Q: What does PBEsol+U give for LaCmCl6 (P-6)?
A: The maximum local spin moment is 6.856 μB.

Q: What does TASK give for trigonal MnCdSe2 (#164) (3:3 superlattice) (remark: not the ground state)?
A: The maximum local spin moment is 4.502 μB.

Q: What does HSEsol give for trigonal MnSeS (#156) (1:1 superlattice)?
A: The maximum local spin moment is 3.612 μB.

Task: estimate the DFT-LDA result for trigonal Cs2MnCdBr6 (#164) (1:1 superlattice).
Answer: maximum local spin moment 4.704 μB

Q: What does mTASK give for triclinic MgMnW2O8 (#2) (2:2 superlattice) (remark: not the ground state)?
A: The maximum local spin moment is 4.651 μB.

Task: estimate the DFT-LDA result for tetragonal UOTe (#129).
Answer: maximum local spin moment 1.820 μB
When it is measured, the ordered moment is 2.1 μB (for U, neutron diffraction).

Q: What does r2SCAN meta-GGA give for monoclinic GdTaO4 (#13)?
A: The maximum local spin moment is 6.751 μB.

Q: What does DFT (PBEsol) give for LaAmI6 (P-6) (1 + 1 superlattice)?
A: The maximum local spin moment is 6.172 μB.

Q: What does PBEsol+SOC give for tetragonal EuFCl (#129)?
A: The maximum local spin moment is 6.639 μB and the maximum on-site orbital magnetic moment (absolute value) is 0.046 μB.

Q: What does DFT (PBEsol) give for triclinic MgMnMo2O8 (#2) (2:2 superlattice) (remark: not the ground state)?
A: The maximum local spin moment is 4.135 μB.

Q: What does DFT (PBEsol) give for tetragonal NdYGa4Sb2 (#123) (2:2 superlattice)?
A: The maximum local spin moment is 3.033 μB.

Task: estimate the HSE06 hybrid DFT result for monoclinic AuMnS2 (#13).
Answer: maximum local spin moment 2.136 μB